1. tetragonal Rh2ScGe(101) slab (I4/mmm), terminated by a half layer of Sc, with Rh beneath: r2SCAN meta-GGA isotropic part of the surface stress tensor (positive for tension) 2.3 N/m
2. corundum-type Ta2Mg4O9, Mg self-interstitial: HSE06 hybrid DFT (remark: further charges may be stable) zero-phonon line for hole capture in charge state +1 5.09 eV, relaxation energy for hole capture in charge state +1 1.27 eV, average phonon energy for hole capture in charge state +1 73 meV, lower bound on the HR factor for hole capture at charge +1 17.4, classical NMP hole-capture barrier (initial charge state +1) 2.85 eV, peak photon energy emitted if hole capture by the +1 charge state is radiative 3.81 eV